Bi2MgO4 (space group C2/m); DFT-HSE06; calculated energy gap 3.23 eV